Calculations on CdPb$_2$S$_3$(001) (space group Immm, #71) (12.1 Å film) with SevenNet-l3i5 (machine-learned potential) yield a surface formation energy of 0.27 J/m^2.

Calculations on a neutral vanadium antisite on the niobium site in Pd$_9$VNb$_2$ (space group P4/mmm, #123) (24-atom cell, from the pure elements) with r2SCAN (remark: doubtful: the run may have ended in a false, metastable or unconverged electronic or spin state) yield a formation energy of 0.18 eV.

Calculations on a neutral vanadium antisite on the molybdenum site in Mn$_4$MoV (space group F$\bar{4}$3m, #216) (24-atom cell, from the pure elements) with PBEsol yield a formation energy of -0.05 eV.

Calculations on In$_9$Al$_3$P$_2$Sb$_{10}$ (space group Cm, #8) with r2SCAN yield an average electron effective mass of 0.04 m_0.

With r2SCAN, we obtain for CaSr$_2$Ba$_3$(100) (space group Cmmm, #65) (16.6 Å film) (remark: doubtful) a DOS near E$_F$ (about ±0.2 eV) of 1.339 states/eV per atom.

Calculations on V$_2$NbC$_2$ (space group R$\bar{3}$m, #166) with HSE03 yield a calculated VBM–CBM gap of 0.00 eV.

With HSE06, we obtain for NiCo(0001) (space group R$\bar{3}$m, #166) (8.0 Å film) (remark: doubtful: it includes the strain energy of another functional's geometry) a surface formation energy of 1.12 J/m^2.

With r2SCAN, we obtain for CrNa$_3$O$_4$(100) (space group I$\bar{4}$2m, #121) (7.5 Å film) a ⟨d$_{NN}$⟩ of 1.897 angstrom, a separation of the film's two opposite outermost atomic planes of 7.007 angstrom and a minimum atomic pair distance r$_{min}$ of 1.642 angstrom.

Calculations on TlBaSb(10$\bar{1}$0) (space group P6$_3$mc, #186) (4.2 Å film) with WC yield an ionization potential of 3.28 eV.

With r2SCAN, we obtain for an iridium substitutional on platinum (IrPt) in Al$_3$PtTaTi (space group Amm2, #38) (1 in 6) an a of 3.901 angstrom, a length of lattice vector b of 3.864 angstrom, a lattice parameter c of 12.38 angstrom, a mean dopant–neighbour distance over the 12 closest atoms of 2.777 angstrom and a volumetric strain based on volume per atom of -0.203 %.

Calculations on GaAlInP$_3$ (space group Cm, #8) with r2SCAN yield an enthalpy of formation of -0.34 eV atom⁻¹.

With SCAN+rVV10, we obtain for a silver substitutional on zinc (AgZn) in WZn$_2$O$_4$ (space group C2/c, #15) (1 in 8) (remark: doubtful: it includes the strain energy of another functional's geometry) a ΔE$_{sub}$ of 1.11 eV.

Calculations on NiNb(110) (space group P4/mmm, #123) (3.8 Å film) with HISS+SOC yield a work function Φ of 3.84 eV.

With r2SCAN+SOC, we obtain for PdIrSi$_2$(010) (space group Pmc2$_1$, #26) (18.2 Å film) a surface formation energy of 1.96 J/m^2.

Calculations on the neutral hafnium vacancy (VHf) in Mo$_2$TiHfN$_4$ (space group C2/m, #12) (32-atom cell) with HSEsol yield a DOS near E$_F$ (about ±0.4 eV) of 0.354 states/eV per atom.

Calculations on the (001) surface of LiBiF4 (space group I41/a) (11.2 Å film) with r2SCAN+D3(BJ)-ATM yield an ionization potential of 8.09 eV.

Calculations on RhLaAsF(100) (space group P4/nmm, #129) (12.0 Å film) with MS-B86bl yield a work function Φ of 3.37 eV.

Calculations on CsBH$_4$(001) (space group F$\bar{4}$3m, #216) (10.8 Å film) with r2SCAN+D3(BJ) yield an ionization potential of 6.70 eV.

With r2SCAN, we obtain for Ag$_6$AsPS$_6$ (space group R3, #146) a hole effective mass (harmonic mean over directions) of 0.567 m_0 and a ΔH$_{mix}$ relative to Ag$_3$AsS$_3$ (R3c) and Ag$_3$PS$_3$ (R3c) of 0.144 meV/atom.

With optB88-vdW, we obtain for the neutral hydrogen interstitial (H$_\text{i}$) in In$_4$AuTi$_5$ (space group P4/mmm, #123) (40-atom cell, from the pure elements) (remark: doubtful: it includes the strain energy of another functional's geometry) a formation energy of 0.10 eV.

With r2SCAN, we obtain for a chlorine substitutional on fluorine (ClF) in OsLiF$_6$ (space group R$\bar{3}$, #148) (4.17% Cl) a total spin moment m$_s$ of the cell of 12 μB and a maximum spin magnetic moment on a single atom of 1.674 μB.

Calculations on Cs$_2$SiH$_6$(11$\bar{2}$0) (space group P$\bar{3}$m1, #164) (8.6 Å film) with HSE06 yield a calculated VBM–CBM gap of 2.63 eV.

Calculations on a zirconium substitutional on scandium (ZrSc) in Fe$_2$ScCP (space group Cmcm, #63) (1 in 6) with PBEsol+DMFT yield a largest screened d-shell local moment in the paramagnetic phase of 0.192 μB and a largest unscreened (instantaneous) d-shell local moment of 1.688 μB.

With r2SCAN+SOC, we obtain for Pt$_3$TaMg$_2$ (space group P4/mmm, #123) a DOS near E$_F$ (about ±0.4 eV) of 0.415 states/eV per atom.

With LDA, we obtain for Sc3Pd2Zn (space group P4/mmm) (remark: doubtful: it includes the strain energy of another functional's geometry) an enthalpy of formation of -0.74 eV atom⁻¹.

Calculations on a neutral gallium antisite on the indium site (GaIn) in ordered In$_{0.5}$Ga$_{0.5}$S (space group P6$_3$mc, #186) (32-atom cell) with r2SCAN+D3(BJ) yield a calculated width of the largest electronic gap close to E$_F$ of 1.523 eV and a calculated energy gap between occupied and unoccupied states of 1.523 eV.

With vdW-DF-cx, we obtain for Bi$_2$MgCaRb$_2$ (space group P$\bar{4}$m2, #115) a calculated width of the largest electronic gap close to E$_F$ of 0.610 eV and a calculated energy gap between occupied and unoccupied states of 0.610 eV.

With HSE06, we obtain for a gallium substitutional on germanium (GaGe) (next to 3 Ge, 5 Mo and 2 Si) in Mo$_3$Ge$_4$Si$_2$ (space group C2/m, #12) (1 in 12) a DOS near E$_F$ (about ±0.4 eV) of 0.189 states/eV per atom.

Calculations on the (100) surface of Cs2TcBr4I2 (space group I4/mmm) (15.5 Å film) with r2SCAN yield a ⟨d$_{NN}$⟩ of 2.843 angstrom, a separation of the film's two opposite outermost atomic planes of 15.31 angstrom and a minimum atomic pair distance r$_{min}$ of 2.506 angstrom.

With HSE06, we obtain for Ta3MnGa2C2 (space group P3m1) a DOS near E$_F$ (about ±0.4 eV) of 0.245 states/eV per atom, a spin polarization near the Fermi level of 8.37 % and a maximum spin magnetic moment on a single atom of 3.670 μB.

Calculations on the neutral potassium vacancy (VK) (site 2 of 2) in InK$_3$Cl$_6$ (space group R$\bar{3}$, #148) (30-atom cell) with PBEsol yield a total spin moment m$_s$ of the cell of 1 μB and a maximum spin magnetic moment on a single atom of 0.126 μB.

With r2SCAN, we obtain for Zn$_2$Pd$_5$La$_5$ (space group C2/m, #12) a DOS near E$_F$ (about ±0.4 eV) of 0.625 states/eV per atom.